Calculated properties

Ca2BiNbO6 (space group R3) by r²SCAN+rVV10 → formation energy per atom -2.76 eV/atom
NaPrFe2O5 (space group P2_12_12_1) by r²SCAN → mean atomic volume 12.8 Å³/atom
MgCrO4 (space group I-4) by r²SCAN+U → D_calc 1.70 g/cm³
BaSr2TeO6 (space group I-4) by r²SCAN → formation energy per atom -2.54 eV/atom
cotunnite-type PbBr2 (space group Pnma) by DD-r²SCANH with spin-orbit coupling → bandgap difference (lowest direct − fundamental, DD-r2SCANH) 0.11 eV
inverse spinel CoFe2O4 (space group Imma) by r²SCAN → D_calc 5.42 g/cm³, E_coh per atom 5.18 eV/atom [lab value: CoFe2O4 (spinel, Fd-3m): density = 5.29 g/cm³ (X-ray density)]
ZrAsBr (space group Pmmn) by r²SCAN+rVV10 → formation energy per atom -1.25 eV/atom
LuBiO4 (space group P2/c) by GGA-PBE → G 35 GPa, Young's modulus 96 GPa